Simulation summary

amorphous indium zinc oxide with an atomic In:Zn ratio of 1:1, O atom (neighbours Zn at 1.95 Å (which has 4 O), Zn at 2.00 Å (5 O), In at 2.20 Å (6 O), In at 2.35 Å (6 O)), defect-free, melt-quenched sample 6, broadened by 1 eV, energy scale aligned to the experimental peak of ZnO / LAK with a full core hole on r²SCAN geometries (remark: not checked against measurements; a learned potential made the glass) / peak cross-section of the O K-edge absorption (1st of 3 peaks) 1.17 Mb / peak cross-section of the O K-edge absorption (2nd of 3 peaks) 0.60 Mb / peak cross-section of the O K-edge absorption (3rd of 3 peaks) 0.48 Mb
bixbyite Dy2O3, palladium-for-dysprosium substitution, lattice site of multiplicity 8 and Wyckoff letter a, bonded to 6 O, bond lengths averaging 2.28 Å / r²SCAN with HSE06 band edges (remark: a further charge may be stable) / highest stable charge 1 e / lowest stable charge -3 e
reaction Rh(acac)(cod)* → Rh(cyclo[CCH2CH2CHCHCH2CH2CH])(acac)* + H* on Rh(211) precovered with 4.5 Si per nm², 1.78 nm² cell, acac: acetylacetonate, cod: 1,5-cyclooctadiene / rev-vdW-DF2 (remark: this method missed its lab check on clean surfaces' barriers) / activation barrier from the adsorbed reactant 0.56 eV / energy of the transition state relative to the gas-phase reactant -2.64 eV
bilayer of GaSe-type In2SeTe (Se-In-In-Te from the bottom) in AbbA CaaC stacking, stacking sequence read from the bottom up, capital letters denote anions / HSE06-D3(BJ) on r²SCAN+rVV10 geometries (remark: not checked against measurements) / electrostatic potential step (vacuum above minus below) 508.7 mV
reaction RhCl(CO)2* → RhCl(CO)* + CO* on Si-terminated MnP-type RhSi(011) (axes b < a < c) precovered with 7.6 I per nm², lateral cell area: 1.58 nm² / r²SCAN+rVV10//rev-vdW-DF2 (remark: the same calculation in rev-vdW-DF2 missed its lab check on clean surfaces' barriers; the layer rearranges into a higher form than its reference, and a lower one may exist) / activation barrier from the adsorbed reactant 1.44 eV / energy of the transition state relative to the gas-phase reactant 0.02 eV
[Ce(H2PO2)(H2O)7]²⁺(aq), dodecahedral, doublet, ligand bound by 1 O; ligand, in any protonation state: hypophosphite / B3LYP-D4/C-PCM with no outer waters / highest harmonic wavenumber 3840 cm-1
GaAs(110), with one OH on each top Ga and one H on each top As, band of the O-H stretch of OH bonded to Ga (4 modes per cell) at the reacting site before the step O-H* + SiMe3(NMe2) → O-SiMe3* + HNMe2, 1.4 nm² cell / PBEsol / mean length of the stretching bonds 0.974 Å
MgZnO2 (space group 26, Pmc2₁) with an Sb concentration of 6.6×10²⁰ cm⁻³ on Zn sites (3.12% of them), ordered alloy host, neutral periodic dopants, undoped r2SCAN lattice kept, Wyckoff site symmetry m, no SOC / LAK on r²SCAN geometries (remark: not checked against measurements; another form is close in energy, and other methods may prefer it) / shift of the valence band edge on doping (aligned at the host's cores) -0.015 eV / spectral weight kept by the valence band edge 94 % / share of the valence band edge on Sb 0.0 % / shift of the conduction band edge on doping (aligned at the host's cores) 0.227 eV / spectral weight kept by the conduction band edge 82 % / share of the conduction band edge on Sb 6.1 %